Computed values

We ran PBEsol on HSE06 geometries on B on Al's site next to Zr on Al's site in wurtzite AlN in P63mc (charge -1, spin 1, about Cs symmetry, nucleus: Al with 4 N at 1.90 to 1.91 Å, 2.97 Å from the atom with the most spin, mean of 2 alike) (remark: sensitive to the k-mesh) and found that its e²qQ/h of ²⁷Al is 3.78 MHz and its net spin within the atom's Voronoi cell is 0.106 electrons. When a defect pair of Cl on the O site and Zr on the Al site (ClO–ZrAl) in α-aluminum oxide in R-3c (charge +1, spin 1/2, about C1 symmetry, nucleus: Al with 6 O at 1.84 to 2.00 Å, 3.46 Å from the atom with the most spin) is calculated with DD-PBE0 on HSE06 geometries, the e²qQ/h of ²⁷Al is -4.86 MHz and the net spin within the atom's Voronoi cell is 0.005 electrons.